Crystal & System & Method & Shortest O_ads–Ag_surf bond distance [Å] \\
\hline
adsorbed O₂ on bare Ag(111) & adsorbed without dissociation, 0.87/nm² & rev-vdW-DF2 & 2.37 \\